Computed values

| Compound | Symmetry | Case | Theory | Remark | ΔE_f [eV per atom] |
|---|---|---|---|---|---|
| Ti-Mo-Co-Ni compound Ti4Mo2CoNi | I4/mmm | - | DFT-PBEsol | - | -0.3 |
| scheelite-type scandium vanadate | - | - | vdW-DF | doubtful: it includes the strain energy of another functional's geometry | -3.1 |
| zirconium gallium nitride Zr2GaN | R3m | - | r2SCAN+SOC | doubtful: it includes the strain energy of another functional's geometry | -1.3 |
| Zr2TiGaC | Cmcm | - | r2SCAN+D3(BJ)-ATM | - | -0.8 |
| Sc-Hf-Ru-Co compound ScHfRuCo | P4mm | - | hybrid DFT (HSE06) | doubtful: it includes the strain energy of another functional's geometry | -0.7 |
| Y-Pd-Zn compound Y3Pd2Zn | P-3m1 | - | AM05 | doubtful: it includes the strain energy of another functional's geometry | -0.7 |
| Ta-Mo compound Ta2Mo3 | P4/mmm | - | r2SCAN+SOC | doubtful: it includes the strain energy of another functional's geometry | -0.2 |
| Cd5STe4 | I-4m2 | - | DFT (r2SCAN) | - | -0.6 |
| BaCa2Ag3O6 | C2/m | - | DFT (LDA) | doubtful: it includes the strain energy of another functional's geometry | -1.8 |
| SnGeTe3 | P-31m | nanosheet, number of layers: 1 | hybrid DFT (HSE06) | doubtful: it includes the strain energy of another functional's geometry | -0.1 |
| YCuS2 | P3m1 | - | vdW-DF-cx | doubtful: it includes the strain energy of another functional's geometry | -1.5 |
| HfZrSe4I4 | P1 | - | vdW-DF | doubtful: it includes the strain energy of another functional's geometry | -1.0 |